First-principles data

formula  space group  case  functional  remark  result
RuCp2 adsorbed on bare GaN(10-10)  -  non-dissociative adsorption, θ = 1.01 nm⁻²  HSE06-D3//r2SCAN+rVV10  not checked against measurements; partly dissociated, with a bond stretched by over 18%  adsorption energy (negative if bound) -1.87 eV
CHC on Si-terminated CoSi2(111)  -  -  rev-vdW-DF2  this method missed its lab check  formation energy (against CH4(g) and H2(g)) 3.26 eV
gaseous W(CO)2⁻  -  doublet, anion of: dicarbonyltungsten  ωB97X-D3(BJ)  -  W-C distance (center to ligand) 1.902 Å; C-W-C angle 73 degrees
underdense amorphous InGaZnO4 of density 4.75 g/cm³  -  O atom (neighbours Zn at 1.84 Å (which has 3 O), Zn at 1.90 Å (4 O), In at 2.07 Å (6 O)), sample 3, generated by quenching, no defect introduced  HSE06 ΔSCF on r2SCAN geometries  not checked against measurements; a learned potential made the glass  core-level O 1s binding-energy shift (relative to its element's mean in the defect-free film) -0.30 eV
2H-aluminum nitride  -  hydrogen-nitrogen pair (H_i–N_i), q = -2  DFT (r2SCAN)  such values missed their lab check  initial-state N 1s binding-energy shift from the perfect crystal (one atom 3.0 Å from the defect's centre, the higher in value of 2 sorts there) -0.97 eV; initial-state N 1s binding-energy shift from the perfect crystal (one atom 3.6 Å from the defect's centre) -0.78 eV; initial-state N 1s binding-energy shift from the perfect crystal (mean over 2 atoms 3.7 Å from the defect's centre) -1.31 eV; initial-state N 1s binding-energy shift from the perfect crystal (one atom 4.0 Å from the defect's centre) -1.28 eV
hydroxylated monoclinic ZrO2(-111), with 4.5 bridging OH per nm²  -  reaction [C6H6N]* + Ru(EtCp)2 → EtCp* + [C6H6N]Ru(EtCp)* (Ru(EtCp)2 = bis(ethylcyclopentadienyl)ruthenium) at a full inhibitor layer of aniline (bound by aniline + OH* → C6H6N* + H2O; 2.3 per nm²), 1.33 nm² cell  rev-vdW-DF2//r2SCAN+rVV10  not checked against measurements  reaction energy (from the separated reactants to the adsorbed products) 1.08 eV
Mo-atom loss from Mo(PF3)⁻ to give PF3⁻ in the gas phase  -  -  ωB97M-V//ωB97X-D3(BJ)  not checked against measurements; a ground state's spin is unsure; spin-contaminated  dissociation energy at 0 K 1.43 eV
aqueous [MoOF5]²⁻  -  octahedral, doublet  B3LYP-D4/C-PCM with 12 explicit outer waters  -  mean bond length from Mo to F 1.998 Å; mean bond length from Mo to oxo 1.684 Å; number of hydrogen bonds donated to the outer waters 0.00; number of hydrogen bonds accepted from the outer waters 6
NiCl2(10-14) + 1 NiCl2 unit  -  reaction Ni* + 2 Cl* + TMEDA(g) → NiCl2(TMEDA)(g) (TMEDA = tetramethylethylenediamine) at the added Ni atom (originally bonded to 4 Cl), 1.44 nm² supercell  RPBE//r2SCAN+rVV10  not checked against measurements; its electronic state is in doubt  overall reaction energy per atom removed -1.05 eV
α-cristobalite SiO2(101) surface with 4.9 single silanol groups per nm²  -  O atom (in C2H6O2Si; bonded to C and Si; accepting an H bond from O; one of 2 alike) of the adsorbed product of the step O-Si(nPr)(OMe)2* + H → O-Si(OMe)2* + C3H8 (earlier: Si(nPr)(OMe)3 binds at O-H and loses OMe as MeOH), at a coverage of 0.61/nm²  PBEsol ΔSCF on r2SCAN+rVV10 geometries  its lab check passed, but had no case like this; the product may have lower forms  core-level O 1s binding energy (from the vacuum level of the adsorbate-free surface, calibrated to one measured line) 538.55 eV; core-level O 1s binding-energy shift (relative to the substrate's own line) 0.61 eV
ZnMe2 adsorbed on hydroxylated bixbyite In2O3(111), with 3.4 bridging OH per nm²  -  coverage 0.56 per nm², reacted: split into ZnCH3 (on O) and CH3 (on O), 1 Zn-C bond opened  RPBE-D3//r2SCAN+rVV10  not checked against measurements; electrons probably enter the slab's conduction band, so it's sensitive to the cell and method; other products may be lower  reactive adsorption energy from the gas (negative if exothermic) -1.17 eV
CH4* on Co/Si-terminated CoSi(100)  -  -  rev-vdW-DF2  this method missed its lab check  adsorption energy (negative if bound) -0.22 eV
gas-phase TiCl3⁺ production via e⁻ + TiCl3(OH) → TiCl3⁺ + OH + 2e⁻  -  -  B2GP-PLYP-D3(BJ)//ωB97X-D3(BJ)  not checked against measurements  thermochemical threshold energy at 0 K 13.27 eV
cubic Al2Ca  No. 227  missing calcium atom (VCa)  r2SCAN + dilute-defect thermodynamics  not checked against measurements  effective formation energy at low temperature (stoichiometric crystal) 1.45 eV
the reaction CH2CH(CH)O* → CHCH(CH)O* + H* on Ir(211)  -  -  optB88-vdW//rev-vdW-DF2  not checked against measurements  reaction energy (each species adsorbed separately) -0.33 eV
tetragonal LiRhSn4  No. 140  r2SCAN-relaxed structure  LAK + Boltzmann transport with a constant mean free path  the same calculation in r2SCAN missed its lab check; a component's sign depends on the scattering that is assumed; may not be converged; so anisotropic that a polycrystal's value can lie far from the mean  ordinary weak-field Hall coefficient at 295 K (negative if electron-like) (field along a) -6.33 ×10⁻¹⁰ m³/C; ordinary weak-field Hall coefficient at 295 K (negative if electron-like) (field along c) 5.23 ×10⁻¹⁰ m³/C; ordinary weak-field Hall coefficient at 295 K (negative if electron-like) (averaged over directions) -2.47 ×10⁻¹⁰ m³/C
m-hafnium oxide  -  vacancy-hydrogen pair (v_O–H_i), defect charge -1, O site with CN = 4, host d(O–Hf) = 2.14–2.25 Å  DFT (r2SCAN)  -  Bader charge of Hf (one atom 4.3 Å from the defect's centre) 2.64 e
O vacancy in a stack of orthorhombic Hf0.5Zr0.5O2 between TiN(111) electrodes  -  1.1 Å from the outermost electrode layer at interface 1, site with 3 Ti + 1 Zr nearest neighbours, areal density 6.3×10¹³ cm⁻²  DFT (r2SCAN)  one site in one model  number of Bader electrons that the electrode gains from the defect 0.82; shortest distance across the vacancy, Zr-Ti 2.96 Å
amorphous HfO2 on amorphous In2O3  -  added N atom (bonded to 1 H at 1.02 Å, 1 O at 1.40 Å and 2 In at 2.13 to 2.16 Å; 1.1 Å into the amorphous In2O3 from the interface) at an O vacancy with added NH (charge +2; 1.3 Å into the amorphous In2O3 from the interface) in a stack  HSE06 ΔSCF  atoms' shifts narrowly missed their lab check; one small model of the interface; includes a wider rearrangement of the stack  core-level N 1s binding energy (from the valence band maximum of amorphous In2O3, calibrated to one measured line) 397.27 eV
monoclinic P21/c ZrO2 with 3.12% cation-site Mg doping and 1.56% of O sites vacant for charge compensation  -  stress-free, Zr31MgO63 SQS supercell, one configuration  r2SCAN+rVV10  -  mean Born effective charge of Mg 2.27 e; mean Born effective charge of Zr 5.26 e; mean Born effective charge of O -2.62 e
bare Ru(0001) versus amorphous Si3N4 with 4.3 NH2 and 4.3 NH per nm²  -  initial uptake of bis(ethylcyclopentadienyl)ruthenium after the inhibitor diethyl sulfide (100 Pa; a full layer wherever it stays), precursor at 10 Pa  transition-state theory on r2SCAN+rVV10 (no better than guessing on published processes)  this method missed its lab check on sticking probabilities; first steps on ideal surfaces, not a film's selectivity; one patch of a glass that a learned potential made; the slab has a lower form; this approach missed its lab check on selectivity; uptake on Ru(0001) is rough; uptake on Si3N4 is rough  log10 of the uptake rate on Ru(0001) over that on Si3N4 (150 °C) 13.7; log10 of the uptake rate on Ru(0001) over that on Si3N4 (250 °C) 11.0; log10 of the uptake rate on Ru(0001) over that on Si3N4 (350 °C) 9.3
gas-phase reaction WOF4(NH2Me) → WOF4 + MeNH2  -  -  CCSD(T)//PBE0-D3(BJ)  -  bond dissociation enthalpy at 298 K 121.6 kJ/mol
gaseous MoClI  -  name: chloroiodomolybdenum  CCSD(T)//ωB97X-D3(BJ)  not checked against measurements  vertical ionization energy 8.37 eV; adiabatic ionization energy 8.32 eV; adiabatic electron affinity 2.69 eV
H2O2 adsorbed at the bare (0001) face of α-Al2O3  -  non-dissociative adsorption, θ = 0.73 nm⁻²  r2SCAN+rVV10  -  shortest bond from adsorbate O to surface Al 1.93 Å; shortest hydrogen bond (O-H···O, from the adsorbate's H to the acceptor) 1.72 Å; largest change in O-H bond length on adsorption 0.038 Å; largest change in O-O bond length on adsorption 0.006 Å
hexagonal cobalt  No. 194  Fe at an Co lattice site, (0001)⟨11-20⟩ edge dislocation,, b = 1/3⟨11-20⟩, line direction ⟨1-100⟩, slip plane (0001), one defect per 8.7 Å of dislocation line  RPBE  the same calculation in r2SCAN missed its lab check in other metals  binding energy to the dislocation (positive if they attract) 0.19 eV
gas-phase ion-pair formation e⁻ + InMe2Et → InMeEt⁺ + CH3⁻ + e⁻  -  -  r2SCAN-D4//ωB97X-D3(BJ)  not checked against measurements  thermochemical threshold energy at 0 K 8.34 eV
the reaction Mo(CH2CHCH2)Cp(CO)* → MoCp(CO)* + CH2CHCH2* on Mo(110)  -  -  harmonic transition-state theory on rev-vdW-DF2  this method missed its lab check on barriers; close to its periodic image, so may depend on the cell's size  log10 of the backward rate constant in s⁻¹ (300 °C, per site at unit coverages) 5.3
gaseous SeHEt  -  name: ethylhydridoselenium  ωB97M-V without VV10//ωB97X-D3(BJ)  -  dipole moment 1.48 D
an O vacancy with added H near the interface of amorphous Al2O3 on amorphous InGaZn4O7  -  6.4 Å into the amorphous InGaZn4O7 from interface 1  DFT (r2SCAN)  one site in one model; a lower structure may be missing; the passivant doesn't stay bonded at the defect; includes a wider rearrangement of the stack; not checked against measurements  binding energy (positive if bound) relative to interstitial H 6.9 Å into the amorphous InGaZn4O7 (Fermi level at the VBM of amorphous InGaZn4O7) -0.14 eV; binding energy (positive if bound) relative to interstitial H 6.9 Å into the amorphous InGaZn4O7 (Fermi level at mid-gap of amorphous InGaZn4O7) -0.14 eV
fluorosilicate glass (SiOF) with 7% F (modelled as Si36F8O68)  -  reaction Si-F + HF → Si-F + HF of one molecule with one Si-F bond, at one 1.58 Å bond picked as typical, with the attacked Si bonded to F at 1.58, O at 1.60, O at 1.61 and O at 1.61 Å, and the leaving F to 1 Si  r2SCAN+rVV10  not checked against measurements; the glass is a bond-switching model  energy of the molecule beside the bond before it reacts (relative to the free gas and the empty glass) -0.43 eV
bare (100) face of TiN  -  surface Ti atom (bonded to 5 N, and to O of the adsorbate; 0.2 Å above the adsorbate-free surface's top heavy atom) beside intact adsorbed butanal, at a coverage of 0.86/nm²  PBEsol ΔSCF on r2SCAN+rVV10 geometries  its lab check passed, but had no case like this  core-level Ti 2p3/2 binding-energy shift (relative to the substrate's own line) 0.62 eV
hexagonal lithium monoboride  No. 194  r2SCAN-relaxed structure  DFT (r2SCAN)  the lattice has imaginary phonons at 295 K in one or more functionals  product ρλ of resistivity and mean free path (constant mean free path, along a) 61.8 ×10⁻¹⁶ Ω m²; product ρλ of resistivity and mean free path (constant mean free path, along c) 7.23 ×10⁻¹⁶ Ω m²; product ρλ of resistivity and mean free path (constant mean free path, from the conductivity's mean over directions) 17.6 ×10⁻¹⁶ Ω m²